Calculated properties

compound & symmetry & system & functional & remark & binding energy Eb (positive values indicate an attractive interaction) [eV] \\
\hline
Al & Fm-3m & W-N pair (W on Al's site and interstitial N), 108-site supercell, 4.29 Å apart, sharing 1 host neighbour, N beside 4 Al & RPBE on rescaled r2SCAN geometries & not checked against measurements; the interaction reaches far, so further shells and periodic images may matter; may not be converged with the k-mesh & 0.097 \\
Cu & #225 & pair of substitutional Mn and P atoms on the Cu sublattice, supercell of 108 sites, pair distance 3.59 Å, ideal sites 3.57 Å apart, 4 shared host neighbours & DFT-r2SCAN & this method missed its lab check on indium's pairs in Cu and Ag & -0.034 \\
Mo & Im-3m & Cu-C pair (Cu on Mo's site and interstitial C), 108-site supercell, 3.52 Å apart, sharing 2 host neighbours, C beside 6 Mo & RPBE on rescaled r2SCAN geometries & not checked against measurements; the interaction reaches far, so further shells and periodic images may matter & 0.176 \\